formula; space group; system; functional; remark; result
clean TiN(100); -; C atom (bonded to 3 H and S) of intact adsorbed MeSO3H, surface coverage 0.86 nm⁻²; RPBE ΔSCF on r²SCAN+rVV10 geometries; "its lab check passed, but had no case like this; at best metastable, as a reacted form is lower"; binding energy E_b of the carbon 1s level with respect to the Fermi energy after calibration to one experimental line 287.24 eV
interstitial Si inside the layer in free-standing monolayer 2H-MoS2; -; -; dielectric-dependent range-separated hybrid r²SCAN; "the same atoms are lower as another defect; such values missed their lab check"; "(0/1+) thermodynamic transition level above the valence band edge 0.63 eV; (0/1+) thermodynamic transition level below the conduction band edge 2.13 eV; (+1/0) transition level referenced to vacuum -6.03 eV; (1−/0) thermodynamic transition level above the valence band edge 2.49 eV; (1−/0) thermodynamic transition level below the conduction band edge 0.27 eV; (0/-1) transition level referenced to vacuum -4.17 eV"
hydroxylated monoclinic HfO2(-111), with 2.3 terminal OH and 2.3 bridging OH per nm²; -; "surface Hf atom (bonded to 6 O, and to Cl of the adsorbate; 1.9 Å below the adsorbate-free surface's top heavy atom; one of 2 alike) beside the adsorbed product of the step O-H* + Si2Cl6 → O-Si(SiCl3)Cl2* + HCl (SiCl3 = trichlorosilyl), coverage 0.76 per nm²"; r²SCAN ΔSCF on r²SCAN+rVV10 geometries; "its lab check passed, but had no case like this; the product may have lower forms; less sure for a transition metal in a compound"; Hf 4f7/2 CLS in the initial-state approximation, relative to the substrate peak 0.17 eV
bare tungsten(110); -; "reaction [C4H9O3P]H* + MoO2Cl2 → [C4H9O3P]MoOCl2(OH)* at a full inhibitor layer of butylphosphonic acid (bound by BuPO3H2 → PC4H10O3* + ½ H2; 5.4 per nm²), less one molecule per cell,, surface cell area 1.48 nm²"; rev-vdW-DF2//r²SCAN+rVV10; "not checked against measurements; its electronic state is in doubt; the reference layer relaxed to a lower form; the top may be a constrained point on the way into the layer"; transition-state level, with the zero of energy at the separated reactants -0.65 eV
SiHMe3 adsorbed on bare α-quartz SiO2(0001), closed by siloxane bridges; -; associative (non-dissociative) adsorption at 0.70 nm⁻²; r²SCAN+rVV10; -; "surface deformation energy 0.00 eV; adsorbate contribution to the deformation energy 0.01 eV; interaction energy of the strained adsorbate and surface in the distortion/interaction analysis -0.30 eV; change in nonlocal dispersion energy on adsorption -0.23 eV"
LaF3(0001); -; reaction La* + 3 F* + 2 NH3(g) → La vacancy + LaF3(NH3)2(g) at a top La atom (originally bonded to 9 F), 1.33 nm² cell; HSE06-D3(BJ)//r²SCAN+rVV10; not checked against measurements; overall reaction energy, normalized per atom removed 4.11 eV
GaN (wurtzite), Mg content 12.5% and Ti content 12.5% of cation sites; -; single-domain, fully relaxed Ga36Mg6Ti6N48 supercell, one special quasi-random structure; r2SCAN meta-GGA; not checked against measurements; "stiffness tensor element c11 314 GPa; stiffness tensor element c12 131 GPa; stiffness tensor element c13 105 GPa; stiffness tensor element c33 309 GPa; stiffness tensor element c44 85 GPa"
bixbyite In2O3; -; boron at the indium position (B(In)), boron shifted to an interstitial-like position next to the vacated C2 indium site, 1×10²⁰ uncharged defects per cm³; PBEsol (partly with r²SCAN force constants) + T-matrix and Boltzmann transport; the same calculation in r2SCAN missed its lab check; "loss of lattice thermal conductivity (LTC) at 300 K 32 %; increase in inverse thermal conductivity at 300 K 37 m K/kW"
gas-phase ion-pair formation e⁻ + EtC≡CEt → CH3CHCCCH2CH3⁺ + H⁻ + e⁻; -; parent molecule: 3-hexyne; PBE0-D3(BJ)//ωB97X-D3(BJ); not checked against measurements; reaction threshold energy from thermochemistry at 0 K 10.05 eV
amorphous In-Ga-Zn-O (In:Ga:Zn = 5:1:3); -; "O atom (neighbours Zn at 1.97 Å (which has 4 O), In at 2.13 Å (5 O), In at 2.22 Å (4 O), In at 2.35 Å (6 O); 2.66 Å from the defect) at an O vacancy (charge 0; the missing O was bonded to 3 In and 1 Ga; nearest metals In at 2.0 Å, In at 2.1 Å, In at 2.3 Å, Ga at 2.6 Å and In at 3.5 Å)"; HSE06 on r²SCAN geometries; "such values missed their lab check; a learned potential made the glass; it may ionize in a larger cell"; "NQCC C_Q for ¹⁷O 3.54 MHz; asymmetry parameter of the nuclear quadrupole interaction 0.53"
complex formed between AlH(CH3)2 and CH3 prior to the gas-phase abstraction yielding AlH(CH2)(CH3) and CH4; -; multiplicity: doublet; r²SCAN-D4//ωB97X-D3(BJ); not checked against measurements; enthalpy at 298 K with respect to the infinitely separated reactants -30.0 kJ/mol
substitutional aluminum (Al_Zn) near the interface in an amorphous Al2O3-on-InGaZn4O7 stack, both layers amorphous; -; 6.7 Å into the a-InGaZn4O7 from interface 1; HISS; "one site in one model; shallow levels aren't counted"; most stable charge state over the full E_F range of the a-InGaZn4O7 bandgap 1 e
amorphous In-Ga-Zn-O (In:Ga:Zn = 2:3:1); -; O atom (bonded to 1 In and 2 Ga at 1.81 to 2.09 Å), sample 2, generated by quenching, no defect introduced; r2SCAN meta-GGA; "such values missed their lab check; a learned potential made the glass"; "NQCC C_Q for ¹⁷O 6.44 MHz; asymmetry parameter of the nuclear quadrupole interaction 0.27"
isolated slab of 6 cation layers cleaved from bulk rutile TiO2 (P42/mnm) along the (100) plane; -; pristine surface; HSE06 on r²SCAN+rVV10 geometries; not checked against measurements; "γ_surf (mean of both faces) 0.76 J/m²; magnitude of the vacuum potential step across the slab 0.00 eV"
Ru; P6_3/mmc, No. 194; niobium on a ruthenium site at an I2-type (0001) stacking fault; r2SCAN meta-GGA; not checked against measurements; E_seg at the site nearest the fault plane, negative for binding -0.265 eV
GaN (wurtzite), Ca content 16.7% and Ti content 16.7% of cation sites; -; zero external stress, single Ga32Ca8Ti8N48 SQS cell, concerted ferroelectric switching via layered hexagonal geometry; r²SCAN+rVV10; -; "average relative displacement of anions and cations on polarization reversal 1.225 angstrom; effective charge of an anion over its travel -3.04 e"